First-principles data

Within MEAM (force field), the (11-20) surface of Pt3Ni5 in R3m (6.6 Å film) is found to have a surface energy of 1.9 J/m2. Sr substituting for K (next to 3 Bi and 6 K) in RbK2Bi in P-6m2 (1 in 12) was studied in r²SCAN, where its lattice constant a equals 6.194 Å, its lattice constant c equals 11.39 Å, its mean distance from the doped site to its 9 nearest neighbours equals 3.867 Å and its change in volume per atom equals 0.054 %. Neutral Vac_S (next to 2 Ta and 1 W) in WTaS4 in Pmmn, #59 (24-atom cell) was studied in HSE06+D3(BJ), where its density of states within about 0.4 eV of the Fermi level equals 0.214 states/eV per atom. Within r²SCAN, a neutral Ga interstitial in In2Ga5As6Sb in Cm (42-atom cell, from the pure elements) (remark: doubtful: it includes the strain energy of another functional's geometry) is found to have a formation energy of 2.5 eV. Within LDA, ZrCuGe in P4/nmm is found to have a density of states within about 0.4 eV of the Fermi level of 0.403 states/eV per atom. Within GGA-PBEsol, a neutral Si-on-Fe antisite in CaFe2SiP in I4mm (25-atom cell, from the pure elements) is found to have a formation energy of 1.5 eV. A neutral In vacancy (next to 1 In and 3 Te) in a sheet of In2TeS (36-atom cell) was studied in GGA-PBEsol (remark: doubtful), where its work function equals 5.7 eV. Within HSE06, HfTlS2F in P21/m, #11 is found to have a lattice constant a of 8.010 Å, a lattice constant b of 3.694 Å and a lattice constant c of 8.630 Å. Al2ZrSc9 in P4/mmm, #123 was studied in BEEF-vdW, where its density of states within about 0.4 eV of the Fermi level equals 1.337 states/eV per atom. Within HISS, a sheet of Ta2CS2 is found to have a density of states within about 0.4 eV of the Fermi level of 0.205 states/eV per atom. Neutral Mg_Si in β-Mg2Si (48-atom cell) was studied in r²SCAN (remark: doubtful: the moment doesn't fit the electron count, so bands are partly filled on this k-mesh), where its net spin moment of the cell equals 0.888 μB and its largest spin moment on one atom equals 0.038 μB. TaRh2 in Cmcm was studied in r2SCAN+D3(BJ)-ATM+SOC, where its density of states within about 0.2 eV of the Fermi level equals 0.619 states/eV per atom.